With GGA-PBE, we obtain for Dy1 La2 Li1 S5 (Cmc21) (remark: 4f levels left out) a calculated direct gap Eg^dir of 1.08 eV.
With r²SCAN, we obtain for LiYAs2 (P21/m) (no spin) a density ρ of 5.16 g/cm³, an energy of cohesion of 4.01 eV atom⁻¹ and a Fermi-level density of states of 0.09 per eV per atom.
Calculations on Lu1 Nb1 O4 (Cmcm) with GGA-PBE yield a calculated E_gap of 4.23 eV.
With r²SCAN, we obtain for Fe1 K1 S2 (C2/c) an E_form of -1.04 eV atom⁻¹.